{"formula": "Au2S", "sg": "Pn-3m", "xc": "HSE06, on the structure from r2SCAN+rVV10, of the electrons alone, at long wavelengths", "optical birefringence from the HSE06 hybrid functional": 0.000, "n (HSE06)": 2.499}
{"formula": "β-TeO2", "expt.": "size of the birefringence = 0.35 (tellurite, single crystal, at 671 nm), refractive index = 2.18 (tellurite, orthorhombic, at 671 nm)", "xc": "HSE06, on the structure from r2SCAN, of the electrons alone, at long wavelengths", "optical birefringence from the HSE06 hybrid functional": 0.290, "n (HSE06)": 2.075}
{"formula": "K2BrCl5", "sg": "C2/m", "xc": "HSE06, on the structure from r2SCAN+rVV10, of the electrons alone, at long wavelengths", "optical birefringence from the HSE06 hybrid functional": 0.739, "n (HSE06)": 1.789}
{"formula": "wurtzite InAs", "sg": "P6_3mc", "expt.": "InAs (F-43m): refractive index = 3.5 (approximate)", "xc": "HSE06, on the structure from r2SCAN+rVV10, of the electrons alone, at long wavelengths", "optical birefringence from the HSE06 hybrid functional": 0.049, "n (HSE06)": 3.360}
{"formula": "Cs2BrCl5", "sg": "P21/m", "xc": "HSE06, on the structure from r2SCAN+rVV10, of the electrons alone, at long wavelengths", "optical birefringence from the HSE06 hybrid functional": 0.338, "n (HSE06)": 1.736}
{"formula": "zinc-blende BeSe", "sg": "F-43m", "xc": "HSE06, on the structure from r2SCAN, of the electrons alone, at long wavelengths", "optical birefringence from the HSE06 hybrid functional": 0.000, "n (HSE06)": 2.359}
{"formula": "Na3Ca2SbO6", "sg": "C2/m", "xc": "HSE06, on the structure from r2SCAN, of the electrons alone, at long wavelengths", "optical birefringence from the HSE06 hybrid functional": 0.103, "n (HSE06)": 1.727}
{"formula": "NaCd(SCN)3", "sg": "P6_3/m", "xc": "HSE06, on the structure from r2SCAN, of the electrons alone, at long wavelengths", "optical birefringence from the HSE06 hybrid functional": 0.226, "n (HSE06)": 1.587}